Task: estimate the optB88-vdW result for Mg2La3Al7 (No. 166).
Answer: electronic DOS in a window of about ±0.4 eV centered on the Fermi energy 0.462 states/eV per atom